Simulation summary

## ZnScInSe3 [Cmcm], (041) surface, ending in half a plane of ScSe4 over In
r2SCAN+rVV10 results
empty surface states below conduction bottom: 0.25 eV
tensile surface stress averaged over directions: 0.0 N/m

## La3SiN4F [Pnma], (100) slab, NF-terminated, with 2 La beneath
r²SCAN results
empty surface states below conduction bottom: 0.17 eV
tensile surface stress averaged over directions: -0.5 N/m

## CoBaO2 [P3_121], (10-10) slab, CoO-terminated, with Ba beneath
r2SCAN+U results
empty surface states below conduction bottom: 0.87 eV
tensile surface stress averaged over directions: -0.8 N/m

## zincospiroffite (Zn2Te3O8), (201) slab, Te-terminated, with O, O, 2 O and Zn beneath
r²SCAN results
empty surface states below conduction bottom: 0.13 eV
tensile surface stress averaged over directions: 0.1 N/m

## copper aluminum diselenide (CuAlSe2) [P4_2/m], (101) slab, Se-terminated, with AlSe beneath
r2SCAN+rVV10 results
empty surface states below conduction bottom: 0.21 eV
tensile surface stress averaged over directions: 0.2 N/m

## HfNiF6 [Fm-3m], (100) slab, terminated by half a plane of F, with NiHfF4 beneath
r2SCAN+U results
empty surface states below conduction bottom: 0.98 eV
tensile surface stress averaged over directions: 0.8 N/m

## SnHfCa2N4 [P2/m], (111) slab, terminated by 2 N, with Ca2HfSn beneath
r²SCAN results
empty surface states below conduction bottom: 0.15 eV
tensile surface stress averaged over directions: 2.8 N/m

## MnHP2O7 [P21/c], (001) surface, ending in Mn over HO4
r2SCAN+U results
empty surface states below conduction bottom: 0.19 eV
tensile surface stress averaged over directions: 0.6 N/m

## Cu2SrO3 [Cmmm], (110) slab, terminated by half a plane of O, with Cu, O and Sr beneath
r²SCAN results
empty surface states below conduction bottom: 0.42 eV
tensile surface stress averaged over directions: 0.0 N/m

## PtCuBiS3 [P2_12_12_1], (010) slab, PtCuBiS3-terminated, with PtCuBiS3 beneath
r²SCAN results
empty surface states below conduction bottom: 0.32 eV
tensile surface stress averaged over directions: 0.8 N/m

## sodium hydroxide (NaOH) [P2_1/m], (110) slab, H-terminated, with NaO beneath
r2SCAN+rVV10 results
empty surface states below conduction bottom: 1.08 eV
tensile surface stress averaged over directions: 0.9 N/m

## barium nitride hydride (Ba2NH) [R-3m], (10-11) slab, terminated by half a plane of H, with Ba beneath
r²SCAN results
empty surface states below conduction bottom: 0.71 eV
tensile surface stress averaged over directions: 0.6 N/m

## lithium orthotantalate (Li3TaO4) [Pmn2_1], (110) slab, Li-terminated, with O and Li beneath
r²SCAN results
empty surface states below conduction bottom: 0.18 eV
tensile surface stress averaged over directions: -0.3 N/m

## CoSm2BaO5 [Immm], (100) slab, CoSm2BaO5-terminated, with CoSm2BaO5 beneath
r2SCAN+U results
remark: 4f levels left out
empty surface states below conduction bottom: 0.22 eV
tensile surface stress averaged over directions: 1.3 N/m

## Na2CuV2O4F6·2H2O [P21/c], (21-1) surface, ending in O2F2 over OFH
r²SCAN results
empty surface states below conduction bottom: 0.33 eV
tensile surface stress averaged over directions: 1.0 N/m

## RuAsTe [P2_1/c], (010) slab, As-terminated, with Te beneath
r²SCAN results
empty surface states below conduction bottom: 0.43 eV
tensile surface stress averaged over directions: 0.5 N/m

## Cu3VSe4 [P-43m], (100) surface, ending in half a plane of Cu over 2 Se
r²SCAN results
empty surface states below conduction bottom: 0.19 eV
tensile surface stress averaged over directions: 0.1 N/m

## Sr2NiSe3O9 [P-1], (1-10) slab, O-terminated, with SeO beneath
r2SCAN+U results
empty surface states below conduction bottom: 0.45 eV
tensile surface stress averaged over directions: 0.6 N/m

## Er(OH)3 [P63/m], (10-11) surface, ending in half a plane of H over O, half a plane of H and O
r²SCAN results
remark: 4f levels left out
empty surface states below conduction bottom: 0.16 eV
tensile surface stress averaged over directions: 1.9 N/m

## Nd3MnAlS7 [P63], (10-10) surface, ending in half a plane of Mn over 2 S
r²SCAN results
remark: 4f levels left out
empty surface states below conduction bottom: 0.13 eV
tensile surface stress averaged over directions: -0.2 N/m

## K6MnS4 [P63mc], (10-10) surface, ending in K over 2 K
r2SCAN+rVV10 results
empty surface states below conduction bottom: 0.23 eV
tensile surface stress averaged over directions: 0.0 N/m

## SrCr2P4O14 [P-1], (001) slab, terminated by half a plane of SrCr, with O beneath
r2SCAN+U results
empty surface states below conduction bottom: 1.27 eV
tensile surface stress averaged over directions: 1.0 N/m

## VMgO2 [R-3m], (10-14) slab, VMgO2-terminated, with VMgO2 beneath
r2SCAN+U results
empty surface states below conduction bottom: 1.43 eV
tensile surface stress averaged over directions: 2.9 N/m

## germanium monoxide (GeO) [Pca2_1], (120) slab, Ge-terminated, with O beneath
r2SCAN+rVV10 results
empty surface states below conduction bottom: 0.42 eV
tensile surface stress averaged over directions: -0.4 N/m

## PtSr4O6 [R-3c], (11-20) slab, terminated by 2 Sr, with 2 O beneath
r²SCAN results
empty surface states below conduction bottom: 0.16 eV
tensile surface stress averaged over directions: 0.6 N/m

## Ca2BN2F [Pnma], (100) slab, Ca-terminated, with F beneath
r²SCAN results
empty surface states below conduction bottom: 1.64 eV
tensile surface stress averaged over directions: -0.6 N/m

## Sr2CrN3 [P-1], (010) surface, ending in Sr over N
r²SCAN results
remark: The ionisation energy lies outside the usual range, so it may be wrong
empty surface states below conduction bottom: 0.57 eV
tensile surface stress averaged over directions: 1.7 N/m

## orthorhombic lanthanum rhodate, (010) slab, terminated by half a plane of Rh, with O beneath
r²SCAN results
empty surface states below conduction bottom: 0.29 eV
tensile surface stress averaged over directions: -0.1 N/m

## WCu2O4 [P-1], (001) slab, terminated by half a plane of Cu, with CuO beneath
r²SCAN results
empty surface states below conduction bottom: 0.20 eV
tensile surface stress averaged over directions: -1.6 N/m

## TcSbO2F8 [P2_1/c], (10-1) slab, terminated by O (out of OF2), with O, F (out of OF2), Tc (out of TcF), 2 F, F, 2 F, F (out of TcF), OF (out of OF2), Sb, O, Sb, 2 F (out of OF2) and TcF beneath
r2SCAN+rVV10 results
empty surface states below conduction bottom: 0.67 eV
tensile surface stress averaged over directions: 0.0 N/m

## InCuAgF6 [C2/c], (110) slab, terminated by CuF2 (out of CuInF3), with F, InF (out of CuInF3) and Ag2F4 beneath
r²SCAN results
empty surface states below conduction bottom: 0.72 eV
tensile surface stress averaged over directions: -0.1 N/m

## CuAlS2 [P-4m2], (112) surface, ending in CuAlS2 over CuAlS2
r²SCAN results
empty surface states below conduction bottom: 0.26 eV
tensile surface stress averaged over directions: 0.4 N/m